Calculated properties

We ran r2SCAN on ScNaAs2O7 (C2) and found that its refractive index for light polarized along the b axis is 1.756, its refractive index n for polarisation along θ = 27° from z, φ = 0° from x is 1.771 and its refractive index n for polarisation along θ = 63° from z, φ = 180° from x is 1.784.

We ran r2SCAN on W2AgYO8 (C2/m) and found that its nearest-neighbour bond length d(W–O) is 1.77 Å, its nearest-neighbour bond length d(Y–O) is 2.29 Å and its nearest-neighbour bond length d(Ag–O) is 2.32 Å.